| compound | space group | system | method | ΔE vs. the undeformed cell [meV atom⁻¹] | mean in-plane normal stress in the tension-positive convention [GPa] |
|---|---|---|---|---|---|
| pyrochlore lanthanum zirconate | - | (111) biaxial strain, ε = +2.4% | PET-OMat-S (machine-learned potential) | 14.42 | 6.346 |
| C14H14N4O4 | P-1 | +3% biaxial strain in the (001) plane | r2SCAN+rVV10 | 0.895 | 0.469 |